Formula & Symmetry & Method & Mean distance from the Pb site to its 5 nearest neighbours [Å] \\
\hline
Pb$_{2}$BiNbO$_{6}$ & C2/m, no. 12 & DFT-HSE06 & 2.566 \\